DFT results

Task: estimate the r2SCAN on r2SCAN+rVV10 geometries result for a surface Rh atom (bonded to 9 Rh, and to C and Al of the adsorbate; 0.2 Å above the adsorbate-free surface's top heavy atom) beside reacted AlHMe2 (split into C2H6Al (on Rh) and H (on Rh)) on clean (111) surface of rhodium (coverage 1.01 per nm²) (remark: other products may be lower).
Answer: Rh Bader charge (ground state) -0.17 e and Rh Bader charge (core-hole state, incl. hole charge) -0.24 e